DFT results

orthorhombic Ca2Sr6NiPd [Amm2, orthorhombic] by MACE-MPA-0 (machine-learned potential) => bulk modulus K 17 GPa
rhombohedral Cd4SnS4Se [R3m, rhombohedral] by DFT-PBEsol => bulk modulus K 76 GPa
monoclinic ZrAlNb2C3 [Cm, monoclinic] by DFT-r2SCAN => bulk modulus K 192 GPa
CaCu2SiSe4 [I222] by PET-OMat-S+D3(BJ) (machine-learned potential) => bulk modulus K 49 GPa
trigonal Sn2Ge3C [P3m1, trigonal] by MACE-MPA-0 (machine-learned potential) => bulk modulus K 62 GPa
monoclinic Pt2NiCuAl6 [Cm, monoclinic] by SevenNet-0 (machine-learned potential) => bulk modulus K 123 GPa
orthorhombic SrMg2Rh [Cmcm, orthorhombic] by DFT-PBEsol => bulk modulus K 42 GPa
Ta5RhPt4 [P4/mmm] by MACE-MPA-0 (machine-learned potential) => bulk modulus K 260 GPa
trigonal CaRu2O6 [P-31m, trigonal] by DFT-PBEsol => bulk modulus K 104 GPa
monoclinic Ti8V4PdAu3 [Cm, monoclinic] by PET-OMAD-S (machine-learned potential) => bulk modulus K 155 GPa
tetragonal Ta8W [I4/mmm, tetragonal] by EAM (force field) => bulk modulus K 202 GPa
tetragonal CdBeHg2Te4 [I-42m, tetragonal] by DFT-PBEsol => bulk modulus K 46 GPa
monoclinic Cd4ZnSTeSe3 [C2, monoclinic] by Stillinger-Weber (force field) => bulk modulus K 56 GPa
monoclinic In3Ga3SeTe5 [Cm, monoclinic] by rVV10 => bulk modulus K 25 GPa
rhombohedral Hf3S2SeTe3 [R3, rhombohedral] by rVV10 => bulk modulus K 32 GPa
tetragonal Mg4Ag5Bi [P4/mmm, tetragonal] by PET-OMat-S (machine-learned potential) => bulk modulus K 59 GPa